Computed values

ωB97M-V//r²SCAN+rVV10 run on amorphous Al₂O₃ with 7.2 F/nm², reaction Al* + 3 F* + H2(g) → Al vacancy + AlHF2(g) + HF(g) at a top Al atom (originally bonded to 2 O and 2 F), in-plane supercell area: 1.11 nm2 (remark: r2SCAN+rVV10 missed its lab check on which materials etch; one patch of a glass that a learned potential made; the surface is metastable, as it has a lower form) finished: energy of the overall reaction per atom removed = 4.67 eV
r²SCAN+rVV10 run on HfF₄ surface with (100) orientation, reaction Hf* + 4 F* + 2 HI(g) → Hf vacancy + HfF2I2(g) + 2 HF(g) at a top Hf atom (originally bonded to 6 F), in-plane supercell area: 1.52 nm2 (remark: this method missed its lab check on which materials etch) finished: energy of the overall reaction per atom removed = 4.29 eV
RPBE//r²SCAN+rVV10 run on amorphous HfF₄, reaction Hf* + 4 F* + PMe3(g) → Hf vacancy + HfF4(PMe3)(g) at a top Hf atom (originally bonded to 6 F), in-plane supercell area: 1.39 nm2 (remark: not checked against measurements; one site of one small amorphous model) finished: energy of the overall reaction per atom removed = 0.14 eV
HSE06-D3(BJ)//r²SCAN+rVV10 run on amorphous HfO2 with 6.7 F per nm², reaction Hf* + 4 F* + 2 SiI4(g) → Hf vacancy + HfF2I2(g) + 2 SiFI3(g) at a top Hf atom (originally bonded to 5 F and 1 O), 1.19 nm² cell (remark: r2SCAN+rVV10 missed its lab check on which materials etch; one patch of a glass that a learned potential made; the surface is metastable, as it has a lower form) finished: energy of the overall reaction per atom removed = 3.68 eV
HSE06-D3(BJ)//r²SCAN+rVV10 run on solid AlF₃ (space group R-3c), etch reaction AlF3(s) + 2 PMe3(g) → AlF3(PMe3)2(g) (remark: only r2SCAN+rVV10 has a lab check's verdict) finished: energy of the overall reaction per atom removed = 0.84 eV
r²SCAN+rVV10 run on beta-ZrF₄ (-111), reaction Zr* + 4 F* + Hacac(g) → Zr vacancy + ZrF3(acac)(g) + HF(g) at a top Zr atom (originally bonded to 6 F), in-plane supercell area: 1.80 nm2 (remark: this method missed its lab check on which materials etch) finished: energy of the overall reaction per atom removed = 2.52 eV
HSE06-D3(BJ)//r²SCAN+rVV10 run on solid InF₃ (space group R-3c), etch reaction InF3(s) + 3 H(Me2amd)(g) → In(Me2amd)3(g) + 3 HF(g) (Me2amd = N,N'-dimethylacetamidinate) (remark: only r2SCAN+rVV10 has a lab check's verdict) finished: energy of the overall reaction per atom removed = 2.61 eV